When a sheet of Mo3SeS2Te3 is calculated with DFT-LDA (remark: doubtful: the cell and its end members may not have kept one structure), the enthalpy of mixing from the two-dimensional end members MoSeTe and MoSTe of the same structure type is -3.401 meV/atom.